DFT results

compound	space group	system	functional	result
In4C3	R-3m	no spin	r²SCAN	density 6.93 g/cm3; cohesive energy per atom 3.75 eV/atom; DOS at EF 0.01 per eV per atom
Na4MgSi2Se6	C2	-	r²SCANh	volume 23.5 Å³ per atom
Ti2In2N	R-3m	interstitial Ne	r²SCAN	binding energy (BE) of one additional Ne atom -3.76 eV; ΔV on adding one Ne atom 16.1 Å³; Δμ_tot of the cell upon incorporation of a single Ne atom 0.00 μ_B
BaTi5O11	P21/c	interstitial Al	r²SCAN, against HSE06's band edges	distance of the deepest charge transition level from the closer band edge 0.59 eV
La3BeInS7	P6_3	-	r²SCAN	net spin moment 0.00 μB per atom
chalcopyrite AgAlTe2	-	-	r²SCAN+rVV10	shear elastic modulus 17 GPa; modulus of elasticity in tension 46 GPa
Gd4PbSb2(310) surface	I-42d	-	r²SCAN+rVV10	surface energy 1.10 J m⁻²
Ga2SiTe	P-3m1	-	r²SCAN+rVV10	volume 26.1 Å³ per atom
Ba2In2Sb3	C2/m	-	r²SCAN	formation energy per atom -0.81 eV/atom
Ba8Ca8CrMo7F56(001) surface	P1	-	r²SCAN+U	surface energy 0.53 J m⁻²
Y2Ru(211) surface	I4/mcm	-	RPBE	RPBE adsorption energy of N -1.83 eV
Ti2CuN(150) surface	Cmcm	-	r²SCAN	E_vac − EF 3.58 eV
Sc3CuAl3Si2(10-10) surface	P-62m	-	r²SCAN	E_vac − EF 3.31 eV
Sb3TeS6	P2_1/m	-	r²SCAN+rVV10	formation energy per atom -0.14 eV/atom
Ba5YO6	C2/m	-	r²SCAN+rVV10	shear elastic modulus 43 GPa; modulus of elasticity in tension 111 GPa
CaGe4O9	P321	-	HSE	volume 12.3 Å³ per atom
ZnGaAsS	R3m	-	HSE	theoretical min. direct gap 1.92 eV; bandgap calculated with spin–orbit coupling (SOC) 1.80 eV
Sc3TaN4	Cmmm	-	r²SCAN+rVV10	Wulff shape elongation 1.03; Wulff shape flatness 1.007; average surface energy γ_avg of the Wulff particle 1.76 J m⁻²; E_f of a 5 nm nanoparticle -1.898 eV/atom; sphericity of the Wulff shape 0.81
Nb3Te2	I4/mmm	-	r²SCAN+rVV10	net spin moment 0.00 μB per atom
Sr4Ag3In	Pmm2	-	r²SCAN	formation energy per atom -0.33 eV/atom
PbBi12O20	I23	-	HSE	electron Fermi-surface complexity factor calculated with the HSE06 hybrid functional 1.5; HSE06 conduction-band effective mass in the light-mass direction 2.58 m₀; HSE06 conduction-band effective mass in the heavy-mass direction 2.58 m₀; min[E_CB2(k) − E_CB1(k)] for k near the CBM (HSE06) 0.09 eV; assured HSE06 conduction-band complexity factor 0.5; assured m*_DOS,e (HSE06) 2.00 m₀
NaPH2	C2/c	-	the study of doping limits (r²SCAN+rVV10, against HSE06's band edges)	n-type doping limit below the conduction band minimum 0.96 eV
Zr5Si4	P41212	-	r²SCAN	Wulff shape elongation 1.03; Wulff shape flatness 1; dominant facet family's share of the equilibrium crystal shape (ECS) area 30 %; average surface energy γ_avg of the Wulff particle 1.953 J m⁻²; E_f of a 5 nm nanoparticle -0.673 eV/atom; sphericity of the Wulff shape 0.97
Y2CoSn6	Cmmm	compare: mixture	RPBE against the same mixture relaxed again	energy above the competing-phase mixture (RPBE) -3 meV atom⁻¹